SrCaZn2Cl8 (I-4) by HSEsol (remark: doubtful: it includes the strain energy of another functional's geometry) => excess enthalpy over a mechanical mixture of I41/a SrZnCl4 and I41/a CaZnCl4 2.784 meV atom⁻¹
MnPdS2 (R-3m), (11-20) surface, 6.2 Å film by HSE06 => workfunction 5.22 eV
orthorhombic SnSi3CGe3 (Pmm2, orthorhombic) by HSE06 => electronic density of states near the Fermi level (within about 0.4 eV) 0.092 states/eV per atom
Y4Ir4Ga (C2/m), neutral Ga-on-Ir antisite (9-fold site), 27-atom cell, from the pure elements by r2SCAN+SOC (remark: doubtful: it includes the strain energy of another functional's geometry) => formation enthalpy 0.24 eV
trigonal Pt2In3 (0001) surface (P-3m1, trigonal), 11.1 Å film by LDA (remark: doubtful: it includes the strain energy of another functional's geometry) => γ_surf 1.21 J/m^2
rhombohedral Ni5O8 (R-3m, rhombohedral), neutral oxygen self-interstitial (O_i), 26-atom cell by HSEsol => M_tot per cell 8 μB, maximum site-projected spin moment 1.750 μB
L12 PtCu3, substitutional scandium impurity at the platinum site (Sc_Pt), 1 in 8 by SG4 => electronic density of states near the Fermi level (within about 0.4 eV) 0.406 states/eV per atom
CaMgS2 (Cmcm), (001) surface, 8.2 Å film by rev-vdW-DF2 => electron affinity χ 2.42 eV
orthorhombic PbN3Br (Pnma, orthorhombic), substitutional oxygen impurity at the nitrogen site (O_N) (site 3 of 3), 1 in 24 by r2SCAN => a 7.909 Å, length of lattice vector b 4.355 Å, c-axis lattice parameter 11.18 Å, average distance from the dopant site to its nearest neighbor 1.183 Å, relative variation of the volume per atom 0.946 %
hexagonal Y2Cu2Te (P-6m2, hexagonal), substitutional nickel impurity at the copper site (Ni_Cu) (site 2 of 2), 1 in 12 by rVV10 => electronic density of states near the Fermi level (within about 0.4 eV) 0.634 states/eV per atom
tetragonal Mg4Y5Ag (P4/mmm, tetragonal) by optB88-vdW => electronic density of states near the Fermi level (within about 0.4 eV) 1.047 states/eV per atom
orthorhombic BaPbHf2O6 (Amm2, orthorhombic), neutral barium self-interstitial (Ba_i), 30-atom cell by r2SCAN => calculated widest DOS gap near the Fermi level E_F 1.161 eV, calculated HOMO-LUMO gap 0.533 eV
trigonal Ba3NiSb2O9 (P-3m1, trigonal), neutral nickel antisite on the antimony site (Ni_Sb), 30-atom cell by HSE06 (remark: doubtful: the moment doesn't fit the electron count, so bands are partly filled on this k-mesh) => calculated widest DOS gap near the Fermi level E_F 1.335 eV, calculated HOMO-LUMO gap 0.000 eV, M_tot per cell 6 μB, maximum site-projected spin moment 1.708 μB
tetragonal NiAu2Zn3 (101) surface (P4/mmm, tetragonal), 8.6 Å film by WC => electronic density of states near the Fermi level (within about 0.2 eV) 0.320 states/eV per atom
tetragonal Ta3VW4 (110) surface (P4/mmm, tetragonal), 9.0 Å film by r2SCAN+D3(BJ)-ATM+SOC => workfunction 4.82 eV
tetragonal K2CdSnS4 (I-42m, tetragonal) by SevenNet-l3i5 (machine-learned potential) => G_Hill 9.05 GPa, VRH-averaged elastic modulus E 23.63 GPa, elastic tensor component C11 32.65 GPa, elastic tensor component C12 11.85 GPa, elastic tensor component C13 7.20 GPa, elastic tensor component C33 71.85 GPa
tetragonal TaNi14Ga (P4/mmm, tetragonal), substitutional iron impurity at the nickel site (Fe_Ni) (site 1 of 5), 1 in 28 by PBEsol => electronic density of states near the Fermi level (within about 0.4 eV) 1.198 states/eV per atom, spin polarization near E_F -34.94 %, M_tot per cell 11.34 μB, maximum site-projected spin moment 2.927 μB
triclinic yttrium disulfide (YS2) (P-1, triclinic) by r2SCAN => calculated band gap 2.21 eV
monoclinic RbKN4 (010) surface (C2/m, monoclinic), 4.4 Å film by r2SCAN+SOC => electronic density of states near the Fermi level (within about 0.2 eV) 0.801 states/eV per atom
BaVAsO6 (P312), (11-20) surface, 10.0 Å film by HSE06 => E_vac − E_VBM 8.40 eV
NaP (P212121), (001) surface, 10.0 Å film by r2SCAN+rVV10 => electron affinity χ 1.28 eV
tetragonal Cs2BrClF2 (I4mm, tetragonal), neutral cesium vacancy (V_Cs) (site 1 of 2), 30-atom cell, from the pure elements by PBEsol => formation enthalpy 4.99 eV
Sc2NiAl4Si2 (I4/mmm), (101) surface, 7.8 Å film by LDA => electronic density of states near the Fermi level (within about 0.2 eV) 0.542 states/eV per atom
Ta5W (Cmmm) by r2SCAN => calculated band gap 0.00 eV